Computed values

ZrTi2Ru3 [P4/mmm] by DFT (r2SCAN) => titanium electric field gradient (V_zz) -0.41 ×10²¹ V/m², EFG asymmetry parameter η at the Ti site 0.00, magnitude of the Ti quadrupole coupling constant 2.44 MHz, highest pure quadrupole resonance frequency of titanium 0.522 MHz